Calculated properties

## monoclinic Ba12Ir2Au5 in C2/m
r2SCAN meta-GGA results
electrons per atom (filled shells, Ba 5p): 6.0
band centre from the Fermi level (filled shells, Ba 5p): -14.30 eV
electrons per atom (filled shells, Ir 5d): 8.9
band centre from the Fermi level (filled shells, Ir 5d): -1.94 eV
electrons per atom (filled shells, Au 5d): 9.9
band centre from the Fermi level (filled shells, Au 5d): -4.67 eV